Calculated properties

O vacancy with one extra Cl atom near the interface between (001)-oriented bixbyite In₂O₃ and an amorphous Al₂O₃ overlayer, 5.2 Å into the amorphous Al2O3 from interface 1; r²SCAN (remark: one site in one model; shallow levels aren't counted); stable charge state across the band gap of bixbyite In₂O₃: 1 e